DFT results

According to DFT-r2SCAN, NaTi2O4 in I-4m2 has a ΔEf of -2.85 eV atom⁻¹.